Computed values

| Crystal | Space group | Theory | Remark | Exfoliation energy normalised by in-plane area [meV Å⁻²] | Exfoliation energy [meV/atom] | Ionisation energy I of the free-standing layer [eV] | Electron affinity of the monolayer [eV] | Layer height h from lowest to highest nucleus [Å] |
|---|---|---|---|---|---|---|---|---|
| Ga2MgBr2Cl6 | #147 | r2SCAN+rVV10 | The exfoliation energy lies outside the usual range, so it may be wrong | 4.9 | 15 | 8.04 | 3.62 | 9.09 |